Simulation summary

Formula & Case & Theory & Remark & Result \\
\hline
Co2FeGa(111) on a SrMg2Sb2(0001) substrate & - & r²SCAN+rVV10 & - & shortest distance across 2.47 Å; interface dipole 1.01 eV \\
AlInAs2(100) [zincblende (110)] grown on tetragonal ZrO2(100) & - & r²SCAN+rVV10 with HSE06 band edges & - & valence offset (film less substrate) 3.96 eV; conduction offset (film less substrate) -0.33 eV \\
hexagonal GaN(10-10) on an As2Te3(100) substrate & - & r²SCAN+rVV10 & - & work of separation 0.38 J/m²; shortest distance across 2.36 Å; interface dipole 0.80 eV \\
NbO on InGaP2(001) & - & DFT-r2SCAN & - & interface energy -0.61 J/m² \\
Bi2O2Se(103) on a GaAs(110) substrate & - & r²SCAN+rVV10 & - & work of separation 0.65 J/m²; shortest distance across 1.89 Å; interface dipole -0.60 eV \\
cubic CuI(100) grown on AlInAs2(001) [zincblende (100)], fit 4 & - & r²SCAN+rVV10 & not checked against measurements & valence offset (film less substrate) 0.98 eV; conduction offset (film less substrate) 1.38 eV \\
β-W(110) on a Ca3SnO(110) substrate & - & r²SCAN+rVV10 & this method failed a lab check: work of separation & work of separation 2.36 J/m² \\
YGa6/GaP(100) metal-semiconductor junction & - & DFT-r2SCAN & - & interface energy 0.35 J/m² \\
CaF2(110) grown on PrAlO3(10-14) & - & r²SCAN+rVV10 with HSE06 band edges & 4f levels left out & valence offset (film less substrate) -2.78 eV; conduction offset (film less substrate) 1.27 eV \\
VN(100) on a cubic CdSe(100) substrate & - & r²SCAN+rVV10 & this method failed a lab check: work of separation & work of separation 0.53 J/m² \\
a-SiO2/largely crystalline HfO2 with a mixed AcO_x–EuO_x layer (75% Ac, 25% Eu) & - & DFT-r2SCAN & a learned potential made the glass & threshold shift -0.591 V; added thickness 3.179 Å; energy per cation from its crystalline oxide -0.551 eV \\
BAs(110) grown on cubic ZnS(110) & - & r²SCAN+rVV10 with HSE06 band edges & - & valence offset (film less substrate) 1.88 eV; conduction offset (film less substrate) 0.23 eV \\
VNi3/diamond(111) metal-semiconductor junction & - & DFT-r2SCAN & - & interface energy 3.30 J/m² \\
4H-SiC/a-La0.8Sc0.2O1.5 interface & - & r²SCAN with hybrid band edges & a learned potential made the glass; this method failed a lab check: barrier for electrons & electron barrier 0.278 eV \\
interface between Pb(111) and 4H-type SiC(10−10) & - & r²SCAN+rVV10 & - & spacing 2.02 Å \\
Fe3Al2Si4(010) on a Co2Si(001) substrate & - & r²SCAN+rVV10 & - & work of separation 4.32 J/m²; shortest distance across 2.26 Å; contact potential -0.77 eV \\
interface between Co(0001) and RuSi(110) & - & r²SCAN+rVV10 & this method failed its lab check & work of separation 3.87 J/m²; work of adhesion (at most twice the metal's surface energy) 3.87 J/m²; contact angle 59 degrees \\
MgBr2(0001) grown on orthorhombic BaTiO3(100) & - & r²SCAN+rVV10 with HSE06 band edges & - & valence offset (film less substrate) -0.62 eV; conduction offset (film less substrate) 1.33 eV \\
Y3Ti on amorphous Al2O3 & - & DFT-r2SCAN & a learned potential made the glass & work function of the parted electrode 2.913 eV \\
Y in place of Ti at the interface of Ti5Si3(10-11) on Si(001) & 1.69×10¹⁴ per cm² & DFT-HSE06 & an idealized interface; the same calculation in r2SCAN failed its lab check & shift of the electron barrier (doped less clean) -0.05 eV \\
P4/mmm CoPt(101) on P63/mmc MoS2(0001) & - & r²SCAN+rVV10 & - & shortest distance across 2.35 Å; interface dipole 0.16 eV \\
Fd-3m Ag2MoO4(110) on F-43m CdTe(110) & - & r²SCAN+rVV10 with HSE06 band edges & - & valence offset (film less substrate) -1.03 eV; conduction offset (film less substrate) 1.17 eV \\
Mo2C/AlGaN2(000-1) metal-semiconductor junction & - & r²SCAN with HSE06 band edges & this method failed its lab check & electron barrier 2.15 eV; hole barrier 2.03 eV \\
In_Si at the TiSi(010)/Si(110) interface & 1.59×10¹⁴/cm² & DFT-HSE06 & an idealized interface; the same calculation in r2SCAN failed its lab check & electron barrier 0.47 eV; hole barrier 0.68 eV \\